The etch step *HfF2 + *O + HF(g) → *HfF2-F + *O-H (HF splitting its H-F bond; once the site has reacted with 2 HF) on clean (-111)-oriented slab of monoclinic HfO₂ (1.31 nm² cell) was studied in HSE06-D3(BJ)//r2SCAN+rVV10 (remark: not checked against measurements), where its E_ads before reaction (negative = bound) equals -1.18 eV.
Within r2SCAN+rVV10, the reaction O-MoCl3(OH)* + H2O → O-MoCl2(OH)2* + HCl (co-reactant's ligand exchange; following O-H* + MoCl5 → O-MoCl4* + HCl and then O-MoCl4* + H2O → O-MoCl3(OH)* + HCl; the grafted Mo is bonded to one O of the surface) on hydroxylated α-cristobalite SiO₂(101) with 4.9 single silanols per nm² (1.63 nm² cell) (remark: not checked against measurements) is found to have an E_ads before reaction (negative = bound) of -1.11 eV, an energy of reaction between isolated reactants and isolated products of 0.21 eV, an E(separated products, best site found) − E(separated reactants) of 0.12 eV, a reaction energy ΔE, separated reactants → adsorbed products (before desorption) of -0.35 eV and a desorption energy of the gaseous product of 0.56 eV.
The reaction O-H* + Mo(NtBu)2(NMe2)2 → O-Mo(NtBu)2(NMe2)* + HNMe2 (first ligand exchange) on α-Al₂O₃(0001), hydroxylated, 15.3 bridging OH groups/nm² (1.37 nm² cell) was studied in RPBE//r2SCAN+rVV10 (remark: not checked against measurements), where its E_ads before reaction (negative = bound) equals 0.63 eV.
The reaction C2H2(g) → C2H2* (addition to dangling bonds; one C atom bonds to each site) at neighbouring atoms of two dimers in one row (bare Ge and bare Ge) on clean Si(001)-2×1 (2.36 nm² cell) was studied in RPBE//r2SCAN+rVV10 (remark: not checked against measurements), where its E_ads before reaction (negative = bound) equals -0.05 eV.
The reaction GaCl3(g) + H* → GaCl2* + HCl(g) (exchange with a surface group; the two bonds swap partners) at a surface Si atom on hydrogen-passivated silicon (110) surface (1.25 nm² cell) was studied in r2SCAN+rVV10 (remark: not checked against measurements), where its E_ads before reaction (negative = bound) equals -0.59 eV.
Within HSE06-D3(BJ)//r2SCAN+rVV10 with a CCSD(T) cluster correction, the reaction H(g) + SiH3* → SiH2* + H2(g) (abstraction by a radical) at a surface C atom on otherwise H-covered 4H-SiC(000-1) (a neighbouring C bears H, 0.98 nm² cell) (remark: not checked against measurements) is found to have an adsorption energy E_ads of the reactant (negative = exothermic) of -0.03 eV, an E(separated products) − E(separated reactants) of -0.61 eV, a ΔE (separated reactants → adsorbed products, before desorption) of -0.67 eV and a desorption energy of the gas-phase product of 0.06 eV.
The etch step (*Ge)2(*GeH)GeH + HF(g) → (*Ge)2GeHF + *GeH2 (HF breaking the Ge-Ge dimer bond) on H-terminated Ge(100)-(2×1) (one H per dimer atom) (1.28 nm² cell) was studied in RPBE//r2SCAN+rVV10 (remark: not checked against measurements), where its adsorption energy E_ads before reaction (negative = exothermic) equals 0.02 eV and its reaction energy ΔEr (product relative to isolated reactants) equals 0.02 eV.
The reaction Zn(CH3)2(g) → ZnCH3* + CH3* (dissociative adsorption; ZnCH3 goes to the P atom and CH3 to the Ga atom) at the two atoms of one dimer (bare Ga and bare P) on bare GaP(001)(2×4) mixed-dimer surface (2.36 nm² cell) was studied in ωB97M-V//r2SCAN+rVV10 (remark: not checked against measurements), where its E_ads before reaction (negative = bound) equals -0.57 eV and its ΔE_rxn from the separated reactants to the product equals -1.42 eV.